Simulation summary

Formula & Space group & System & Theory & Remark & ¹⁷O HFC principal value A$_{ii}$ (lowest in magnitude) [MHz] & Principal component of A(¹⁷O) with the second-largest magnitude [MHz] & ¹⁷O A-tensor eigenvalue of largest magnitude [MHz] & Core spin-polarisation contribution to A$_{iso}$(¹⁷O) [MHz] \\
\hline
m-HfO$_{2}$ & - & indium incorporated on the hafnium sublattice complexed with scandium incorporated on the hafnium sublattice, charge -1, spin 1/2, about C1 symmetry, nucleus: O with 2 Hf at 2.05 to 2.07 Å and 1 Sc at 2.15 Å, 2.4 Å from the atom with the most spin & DFT-HSE06 & a lower, rearranged state exists & -5.26 & -6.18 & -110 & 29.5 \\
cubic Y2O3 & Ia-3 & Ca on Y's site next to N on O's site, charge -1, spin 1/2, on the Y site with 6 O at a mean 2.28 Å, about C1 symmetry, nucleus: O with 4 Y at 2.26 to 2.31 Å, 3.0 Å from the atom with the most spin & DFT-HSE06 & - & -5.48 & -5.53 & -19.9 & 3.86 \\
zircon (O$_{4}$SiZr) & - & phosphorus incorporated on the silicon sublattice complexed with a vacancy on the silicon sublattice, charge 0, spin 1/2, about Cs symmetry, nucleus: O with 1 O at 1.30 Å and 2 Zr at 2.15 to 2.85 Å, with the most spin, mean of 2 alike & DFT-HSE06 & - & 40.5 & 47.8 & -217 & 72.9 \\
HfO$_{4}$Zr & Pc & lanthanum incorporated on the hafnium sublattice complexed with tantalum incorporated on the hafnium sublattice, polar orthorhombic phase, Hf and Zr in alternate (001) planes, charge -1, spin 1/2, about C1 symmetry, nucleus: O with 1 Ta at 2.14 Å, 2 Zr at 2.15 to 2.26 Å and 1 Hf at 2.26 Å, 2.14 Å from the atom with the most spin & DFT-HSE06 & - & 5.13 & -6.00 & 6.36 & 1.58 \\
quartz (O$_{2}$Si) & P3$_{2}$21 & arsenic incorporated on the silicon sublattice complexed with zirconium incorporated on the silicon sublattice, charge 0, spin 1/2, about C1 symmetry, nucleus: O with 1 Si at 1.63 Å and 1 As at 1.75 Å, 1.75 Å from the atom with the most spin & DFT-HSE06 & this charge is never the stable one & -28.6 & -28.8 & -57.9 & 6.86 \\
alpha-Al2O3 & R-3c & F on O's site next to N on O's site, charge +1, spin 1/2, about C1 symmetry, nucleus: O with 4 Al at 1.85 to 2.02 Å, 2.64 Å from the atom with the most spin & DFT-HSE06 & - & -7.30 & -7.34 & -27.5 & 5.18 \\
MgO & - & mercury incorporated on the magnesium sublattice, charge -1, spin 1/2, about Oh symmetry, nucleus: O with 5 Mg at 1.93 to 2.12 Å and 1 Hg at 2.36 Å, 2.36 Å from the atom with the most spin, mean of 6 alike & DFT-HSE06 & - & -97.9 & -97.9 & -135 & 8.26 \\
m-O$_{2}$Zr & - & aluminum incorporated on the zirconium sublattice complexed with gallium incorporated on the zirconium sublattice, charge -1, spin 1/2, about C1 symmetry, nucleus: O with 1 Ga at 1.91 Å and 2 Zr at 2.13 to 2.19 Å, 2.56 Å from the atom with the most spin & DFT-HSE06 & this charge is never the stable one & -3.68 & -4.08 & -41.6 & 10.3 \\